Computed values

KCuC2 (space group P4/mmm, no. 123)
functional: GGA-PBEsol
electron effective mass m*: 0.53 m0

Sn2Pt2S7Te (space group Cm)
functional: r2SCAN+SOC
electron effective mass m*: 0.42 m0

Ba2AgSbO6 (space group I4/m, no. 87)
functional: HSE
electron effective mass m*: 4.06 m0

Al2BP2As (space group P3m1, no. 156)
functional: TASK
remark: doubtful
electron effective mass m*: 0.34 m0

Cu2MnSiSe4 (space group I-42m, no. 121)
functional: r²SCAN
remark: doubtful
electron effective mass m*: 1.44 m0

Zn2HgS3 (space group I2_12_12_1, no. 24)
functional: r²SCAN
electron effective mass m*: 0.13 m0

TaGaSCl4 (space group C2)
functional: r2SCAN+rVV10
electron effective mass m*: 1.80 m0

YInGa2N4 (space group I-4, no. 82)
functional: HLE17
electron effective mass m*: 0.23 m0

Ba2LaAuO6 (space group Fm-3m)
functional: GGA-PBEsol
remark: doubtful
electron effective mass m*: 0.41 m0

AuAlS2 (space group I-42d, no. 122)
functional: MVS
electron effective mass m*: 0.24 m0

Mg7S5SeTe (space group R3m, no. 160)
functional: HSE
electron effective mass m*: 0.31 m0

ordered Cs0.2K0.2Na0.6H (space group Cm, no. 8)
functional: GGA-PBEsol
electron effective mass m*: 0.66 m0

Ba2SrPbPt2O6 (space group Cm, no. 8)
functional: GGA-PBEsol
remark: doubtful
electron effective mass m*: 0.40 m0

CaGeF6 (space group Fm-3m, no. 225)
functional: GLLB-SC
electron effective mass m*: 0.87 m0

ordered Cd0.4Mg0.6S0.2Se0.8 (space group R3m, no. 160)
functional: GGA-PBEsol
electron effective mass m*: 0.15 m0

CsTaO3 (space group Cmmm, no. 65)
functional: r²SCAN
electron effective mass m*: 0.50 m0

Ni2GeO6 (space group C2/m, no. 12)
functional: rVV10
electron effective mass m*: 1.30 m0

RbK4AgO2Te (space group P4/mmm)
functional: AM05
electron effective mass m*: 0.54 m0

Ba2H2Br3Cl (space group Pm, no. 6)
functional: r²SCAN
remark: doubtful
electron effective mass m*: 0.57 m0

ReSSe (space group F-43m, no. 216)
functional: vdW-DF3-opt1
electron effective mass m*: 0.42 m0

Cs3OI (space group Pm-3m)
functional: r²SCAN
electron effective mass m*: 0.34 m0

ZnHfN2 (space group I-42d)
functional: r2SCAN+D3(BJ)
electron effective mass m*: 0.61 m0

ordered Cd0.875Hg0.125Se (space group P3m1, no. 156)
functional: r²SCAN
electron effective mass m*: 0.08 m0

Zn3InAlSe3S3 (space group P1, no. 1)
functional: r²SCAN
electron effective mass m*: 0.21 m0

ordered Mg0.4Hg0.2Zn0.4Se (space group I-4m2, no. 119)
functional: r²SCAN
electron effective mass m*: 0.15 m0

SrSnH6 (space group Fm-3m, no. 225)
functional: r²SCAN
electron effective mass m*: 0.36 m0

ordered CsNa0.5Li0.5Se (space group P-4m2, no. 115)
functional: LDA
electron effective mass m*: 0.35 m0

LiAgS (space group F-43m)
functional: GGA-PBEsol
electron effective mass m*: 0.10 m0

ordered KNaSe0.5Te0.5 (space group P4mm, no. 99)
functional: MGGAC
electron effective mass m*: 0.30 m0

ordered Hg0.25Cd0.5Zn0.25Te (space group I-4, no. 82)
functional: GGA-PBEsol
electron effective mass m*: 0.03 m0

Lu3AuO6 (space group P-1, no. 2)
functional: GGA-PBEsol
electron effective mass m*: 1.64 m0

AlSc3O6 (space group R3)
functional: HSE
electron effective mass m*: 2.21 m0